Computed values

formula & symmetry & experimental value & functional & result \\
\hline
P$_2$O$_5$ & #20 & - & r2SCAN meta-GGA & optical dielectric constant calculated with r2SCAN 2.31 \\
Ge$_2$Se$_5$ & #13 & - & r2SCAN+rVV10 & cell volume per atom 28.9 Å³/atom \\
SnGe$_2$O$_5$ & #2 & - & r2SCAN+rVV10 & ΔH$_f$ -1.75 eV/atom \\
Ta$_6$AuC$_5$ & #194 & - & r2SCAN meta-GGA & D$_{calc}$ 15.07 g/cm3; atomization energy per atom 8.06 eV/atom; total DOS at the Fermi energy 0.34 per eV per atom \\
Be$_2$C & #225 & cohesive energy 5.12 eV per atom (cubic, atomization energy from thermochemical data at 298 K) & AFQMC on cohesion (with the RPA's size correction) & atomisation energy per atom calculated with AFQMC 5.18 eV/atom; fraction of the cohesive energy due to electron correlation 26 % \\
NiPd$_3$ & #194 & - & r2SCAN meta-GGA & total magnetic moment per atom 0.53 Bohr magnetons per atom \\
LiMgIrH$_6$ & #215 & - & r2SCAN meta-GGA & calculated E$_{gap}$ 3.94 eV \\
Fe$_3$Co$_4$ & #12 & - & r2SCAN meta-GGA & D$_{calc}$ 8.45 g/cm3; energy above the convex hull of competing phases 49 meV per atom; atomization energy per atom 4.84 eV/atom; total DOS at the Fermi energy 0.53 per eV per atom \\